| Compound | System | Functional | Remark | Migration barrier of the pair of substitutional S and a vacancy on Cu sites (along [-101]) [eV] | Migration barrier of the pair of substitutional S and a vacancy on Cu sites (along [1-21]) [eV] |
|---|---|---|---|---|---|
| S diffusion along the coincidence interface of Cu(111) with two sheets of 2H-MoS2 | matched at 19:12 surface cells, rotated by 6.6°, MoS2 strained by -0.2% and -0.2% | rev-vdW-DF2 | the same calculation in r2SCAN missed its lab check; an idealized interface | 0.72 | 0.72 |